First-principles data

With DFT (r2SCAN), we obtain for a sheet of TiSe$_2$ in No. 166 (N = 2 layers) (remark: doubtful) a workfunction of 5.4 eV.
Calculations on Ga4Mn2Y(101) in I4/mmm, no. 139 (t_film = 12.1 Å) with DFT-PBEsol yield a workfunction of 4.7 eV.
With LDA+SOC, we obtain for an Y$_2$TeSe(110) slab in No. 99 (slab thickness = 5.8 Å) a workfunction of 3.4 eV.
Calculations on a ZrMo$_4$(100) slab in No. 87 (slab thickness = 3.6 Å) with hybrid DFT (HSE06) yield a workfunction of 4.2 eV.
Calculations on a Sr$_6$MgAg(100) slab in No. 139 (slab thickness = 11.4 Å) with DFT (r2SCAN) yield a workfunction of 2.6 eV.
With DFT (r2SCAN), we obtain for a RhCo(10$\bar{1}$0) slab in No. 164 (slab thickness = 6.8 Å) (remark: doubtful: this method may have relaxed the cell to another structure than the given one) a workfunction of 4.8 eV.
Calculations on the (11-20) surface of Ni2AuSn4 in R-3m (10.5 Å film) with DFT (r2SCAN) yield a workfunction of 4.6 eV.
With HISS+SOC, we obtain for a Sc$_3$Ir$_2$Sn(110) slab in No. 123 (slab thickness = 8.8 Å) a workfunction of 4.0 eV.
Calculations on a Ba$_2$Sr$_8$Mg(110) slab in No. 12 (slab thickness = 18.2 Å) with DFT (r2SCAN) yield a workfunction of 2.4 eV.
With hybrid DFT (HSE06), we obtain for a Pt$_2$PdB(100) slab in No. 63 (slab thickness = 8.4 Å) (remark: doubtful: the cell, or its vacuum, may be too small for this result) a workfunction of 5.2 eV.
Calculations on a sheet of 2H-NbTe$_2$ (N = 2 layers) with r2SCAN+rVV10 yield a workfunction of 5.3 eV.
Calculations on a (001) film of La5P4As (about 11 Å thick ({110} on the underlying cubic axes)) with PBEsol+SOC yield a workfunction of 3.3 eV.
Calculations on the (100) surface of WRh in Pmma (6.6 Å film) with rev-vdW-DF2 yield a workfunction of 5.3 eV.
With DFT-PBEsol, we obtain for the (101) surface of CaPb in P4/mmm (11.2 Å film) a workfunction of 3.5 eV.
With r2SCAN+D3(BJ), we obtain for a MgZr$_2$Au$_3$(101) slab in No. 123 (slab thickness = 11.9 Å) a workfunction of 3.9 eV.
Calculations on the (110) surface of MgZr3Ti2 in P4/mmm (6.4 Å film) with r2SCAN+SOC yield a workfunction of 3.7 eV.
With DFT-PBEsol, we obtain for a (110) film of ScPt (about 14 Å thick, with Pd for the outermost Pt) a workfunction of 3.7 eV.
With v2-sregTM, we obtain for a W$_2$GeSi$_3$(010) slab in No. 11 (slab thickness = 9.1 Å) a workfunction of 4.4 eV.
With TPSS, we obtain for a sheet of CrPd$_2$O$_6$ a workfunction of 7.3 eV.
Calculations on the (10-10) surface of kotulskite (PdTe) in P63/mmc (7.2 Å film) with DFT (r2SCAN) yield a workfunction of 4.9 eV.
Calculations on an YMnSiN(100) slab in No. 129 (slab thickness = 7.2 Å) with DFT-PBEsol yield a workfunction of 3.6 eV.
Calculations on the (100) surface of Fe8Al2Si in C2/m (10.0 Å film) with HISS (remark: doubtful) yield a workfunction of 4.1 eV.
With WC, we obtain for a La$_2$PtAs(010) slab in No. 63 (slab thickness = 11.8 Å) a workfunction of 3.2 eV.
Calculations on a Mg$_4$Pt$_5$Al(101) slab in No. 123 (slab thickness = 8.6 Å) with DFT-PBEsol yield a workfunction of 4.2 eV.